First-principles data

Within r2SCAN, a free-standing 1.48 nm thick (01-12) film of Pt2Al3 (P-3m1) (21 atomic layers, 300 K, current along [2-1-10], by projection on atomic spheres) is found to have a fraction of the ballistic conductance carried by layer 1 from the top (Al) of 1.4 %, a ballistic conductance projected onto layer 2 from the top (Al + Pt), normalized to the total of 14.4 %, a fraction of the ballistic conductance carried by layer 3 from the top (Al) of 1.5 %, a fraction of the ballistic conductance carried by layer 4 from the top (Al) of 0.9 %, a ballistic conductance projected onto layer 5 from the top (Al + Pt), normalized to the total of 11.9 % and a fraction of the ballistic conductance carried by layer 6 from the top (Al) of 0.8 %.

Diffusion of interstitial cadmium in CTa2 (P-3m1) was studied in r2SCAN, where its magnetic moment of Cd at the transition state equals 0 Bohr magnetons, its saddle-point relaxation volume equals 28.9 Å³ and its shortest Cd-Ta interatomic distance at the saddle point equals 2.22 Å.